Computed values

At the PET-OMat-S (machine-learned potential) level, monoclinic B1 Ga1 In1 N4 Sc1 (space group Pm) shows a volume of 11.8 Å³/atom. According to OFR2, Au3Sn (space group Fm-3m) has a volume of 18.9 Å³/atom. According to PET-OMat-S (machine-learned potential), In2BP2As (space group I-4m2) has a volume of 21.5 Å³/atom. According to PBEsol, cubic Co4 Ge3 Mo4 Si1 (space group P4̄3m) has a volume of 14.3 Å³/atom.